At the r2SCAN+rVV10//rev-vdW-DF2 level, the reaction between adsorbed CH and one oxygen adatom giving adsorbed OH and a carbon adatom on the (10-15) face of ruthenium (remark: the same calculation in rev-vdW-DF2 missed its lab check) shows an activation barrier from the separately adsorbed reactants of 1.22 eV.
At the r2SCAN+rVV10//rev-vdW-DF2 level, the elementary step CH2CHC(O)CHCHCHC* + O* → CH2CHC(O)CHCCHC* + OH* on Rh(111) (remark: the same calculation in rev-vdW-DF2 missed its lab check; the slab's lower magnetic state isn't used) shows an activation barrier from the separately adsorbed reactants of 1.65 eV.